First-principles data

At the r²SCAN+rVV10 level, cubic ordered Mg0.75Zn0.25O in Pm-3m, No. 221 shows a bulk modulus of 177 GPa.